We ran SevenNet-0 (machine-learned potential) on cubic Laves phase Co₂Nb (+1% uniaxial strain along [111]) (remark: without LO-TO splitting) and found that its top optical phonon is 297 cm⁻¹.